First-principles data

We ran HSE06 on vanadium incorporated on the tungsten sublattice in Mo1 S1 Te3 W1 [Cm, monoclinic] (1 out of 4) (remark: doubtful) and found that its net spin moment of the cell is 1 μB and its largest spin moment on one atom is 0.922 μB.
When Mn substituting for Ru (next to 4 Al, 1 Pt, 5 Ru and 4 Ti) in TiRu2Pt2Al3 [P4mm] (1 in 8) is calculated with HSE06, the density of states within about 0.4 eV of the Fermi level is 0.205 states/eV per atom.
We ran r2SCAN on Ba2Ag [P-3m1] and found that its energy of formation is -0.12 eV per atom.
We ran PBEsol on the point defect Co(Pt) (next to 8 Cu and 4 Pt) in Pt-Pd-Cu compound Pt5PdCu6 [P2/m, monoclinic] (1 out of 10) and found that its lattice constant a is 4.463 Å, its lattice constant b is 5.432 Å, its lattice constant c is 6.487 Å, its mean distance from the doped site to its 12 nearest neighbours is 2.610 Å and its change in volume per atom is -1.139 %.